Computed values

compound & symmetry & method & remark & result \\
\hline
HF with TFA additive at 120 °C, 1000 Pa & - & B3LYP-D3(BJ) & the pressure is the additive's, beside 1,000 Pa of HF & saddle-point energy with the helper on the nitride surface -0.45 eV; co-reactant-assisted TS energy on oxide 0.26 eV \\
BeCs$_3$F$_5$ & #140 & HSE06 & - & calculated E$_g$ (direct) 8.04 eV \\